Formula & Symmetry & Method & Bulk modulus [GPa] \\
\hline
Li₉Ge₄ & No. 63 & r2SCAN & 36 \\
CrNi₅ & No. 65 & r2SCAN & 196 \\
Ti5Ir4In & P4/mmm & r2SCAN & 182 \\
Fe₂Co₄AlSi & No. 166 & r2SCAN & 219 \\
Sr₂Sb₂O₂Te₃ & No. 12 & r2SCAN+rVV10 & 38 \\
YScIr & Pnma & r2SCAN & 95 \\
IrPd₃Zn₄ & No. 123 & r2SCAN & 176 \\
Mg₅Zr & No. 123 & r2SCAN & 48 \\
C₂₃H₁₈Ag₂N₁₂ & No. 1 & r2SCAN+rVV10 & 14 \\
Mn₃FeP₂ & No. 26 & r2SCAN & 136 \\
BaSrAg₃ & No. 63 & r2SCAN & 33 \\
LaAu₂Al₄Ge & No. 129 & r2SCAN & 105 \\
Sr₂RhAl & No. 160 & r2SCAN+rVV10 & 29 \\
Cr₃NiAs₄ & No. 10 & r2SCAN & 106 \\
MnTaVO₆ & No. 163 & r2SCAN+U & 132 \\
Sc6RuGe2 & P-62m & r2SCAN & 89 \\